[HISS] interstitial H in amorphous In-Sn-Zn oxide (In:Sn:Zn = 1:1:1), mean over sites (remark: a learned potential made the glass; not checked against measurements; only 5 of 18 sites gave a value; a larger cell would probably lower r2SCAN's barrier at some sites): easiest single-hop barrier for conversion of metal-bound hydrogen to hydroxyl, charge state -1 = 0.69 eV
[r2SCAN on r2SCAN+rVV10 geometries] amorphous CaMgSi2O6, one Ar atom, at one cell's lowest site, centred 1.71 Å from the nearest atom of the undisturbed glass, closest contact Ar to O 2.68 Å (remark: not checked against measurements; a learned potential made the glass; bonds of the glass change): binding energy of the dissolved species in the host (free gas as zero, negative if bound) = 1.02 eV
[rev-vdW-DF2//r2SCAN+rVV10] fluorinated α-Al2O3(0001), with 15.3 F per nm², ligand transfer F* + Al(C2H5)3 → C2H5* + AlF(C2H5)2, which hands C2H5 to a top Al atom (originally bonded to 3 O and 3 F), 1.37 nm² cell (remark: r2SCAN+rVV10 missed its lab check on barriers; a surface atom is also pulled from its site; the product has a lower form): overall energy barrier, desorption included (largest energy rise from any state to any later state) = 2.23 eV
[rev-vdW-DF2] Ni(CO)4 adsorbed on the mixed nickel/silicon-terminated (111) face of NiSi already covered with 4.3 iodine atoms per square nanometer, periodic surface cell of 1.16 square nanometres: Ni–C bond distance in the adsorbate = 1.81 Å, C–O bond distance in the adsorbate = 1.15 Å
[HSE06-D3(BJ)//r2SCAN+rVV10] hydroxylated α-cristobalite SiO2(101) (single silanols, 4.9 OH/nm²), reaction O-SiH(NMe2)2* + MeOH → O-SiH(NMe2)(OMe)* + HNMe2 (co-reactant's ligand exchange; following O-H* + SiH(NMe2)3 → O-SiH(NMe2)2* + HNMe2; the grafted Si is bonded to one O of the surface), computational cell spanning 1.63 nm^2 (remark: not checked against measurements): initial-state adsorption energy ΔE_ads (negative if energetically favourable) = -0.78 eV, E_rxn (non-interacting reactants to non-interacting products) = -0.38 eV, reaction energy from separated reactants to separated products at the most favorable site found = -0.58 eV, ΔE (separated reactants → adsorbed products, before desorption) = -0.80 eV, energy required to desorb the gaseous product = 0.42 eV
[ωB97M-V/SMD//B3LYP-D4] TS2 of Si-N scission by HF(aq) (silicon nitride modeled as the cluster Si(NH2)3-NH2), 2 further explicit waters, etchant at 1 mol/L, associative path; at this point: Si-N breaks: WBI(Si–N_leaving) = 0.11, IAO-derived charge of the silicon center = 1.83 e, IAO partial charge of the leaving nitrogen atom = -0.85 e
[HSE06 on r2SCAN geometries] amorphous indium gallium oxide with an atomic In:Ga ratio of 1:5, O atom (bonded to 1 In and 2 Ga; 3.66 Å from the defect) at an O vacancy (charge 0; the missing O was bonded to 1 In and 2 Ga; nearest metals Ga at 1.6 Å, Ga at 2.1 Å, In at 2.2 Å, Ga at 3.0 Å and Ga at 3.3 Å) (remark: such values missed their lab check; a learned potential made the glass): ¹⁷O QCC (C_Q) = 5.49 MHz
[DFT-r2SCAN] amorphous gallium zinc oxide with an atomic Ga:Zn ratio of 1:1, Zn atom (bonded to 3 O and 1 H; to 4 O without the defect; 1.72 Å from the defect) at an O vacancy holding one H (charge -1; as H on metal; the missing O was bonded to 2 Ga and 1 Zn; nearest metals Ga at 1.2 Å, Ga at 1.8 Å, Zn at 2.1 Å, Ga at 3.4 Å and Ga at 3.7 Å) (remark: not checked against measurements; a learned potential made the glass; metals trap two of the electrons; without the cell's charged background, about 0.2 eV higher per unit of positive charge; with the core hole its sign may differ): initial-state Zn 1s core-level shift (CLS) from the mean Zn binding energy in the defect-free film = 0.63 eV, initial-state ΔBE(Zn 1s) vs. the same atom without the defect = 0.68 eV
[HSE06-D3//r2SCAN+rVV10] NF3 adsorption on GaN(0001) covered by NH2 on 0.75 and NH3 on 0.25 of the top Ga atoms, undissociated, 0.95 molecules/nm² (remark: not checked against measurements; the slab has an unscreened polarization field): adsorption energy, defined as E(adsorbate/surface) − E(surface) − E(free adsorbate) = -0.12 eV
[harmonic transition-state theory on optB88-vdW//rev-vdW-DF2] reaction Ti(HN(CH3)2)CpN* → TiCpN* + HN(CH3)2* on N/Ti-terminated TiN(100) (remark: the same calculation in rev-vdW-DF2 missed its lab check on barriers): base-10 logarithm of the forward reaction rate constant in s⁻¹ at 200 °C = 1.8, base-10 logarithm of the forward reaction rate constant in s⁻¹ at 300 °C = 3.7, base-10 logarithm of the forward reaction rate constant in s⁻¹ at 400 °C = 5.1
[DFT-HSE06] O_i near the interfaces of Hf0.5Zr0.5O2 with a SiO2 interlayer on Si(001), 0.1 Å into the amorphous Hf0.5Zr0.5O2 from interface 2, the first interface of SiO2 with Hf0.5Zr0.5O2, bonded to 1 Si + 2 Zr at charge 0, bonded to 1 Si + 2 Zr at charge -2, Fermi level at the VBM of Si, against O2 molecules (remark: one site in one model; the defect moves or rebonds away from this site; its depth differs with its charge; not checked against measurements): formation energy (q = -2) = -1.94 eV
[DFT-r2SCAN] amorphous gallium zinc oxide with an atomic Ga:Zn ratio of 2:1, O atom (bonded to 1 Ga and 2 Zn; 2.66 Å from the defect) at an O vacancy holding one H (charge +1; as H on metal; the missing O was bonded to 2 Ga and 1 Zn; nearest metals Ga at 1.6 Å, Zn at 2.4 Å, Ga at 2.4 Å, Ga at 3.1 Å and Ga at 3.1 Å) (remark: such values missed their lab check; a learned potential made the glass): ¹⁷O QCC (C_Q) = 4.29 MHz, asymmetry parameter η of the electric field gradient tensor = 0.64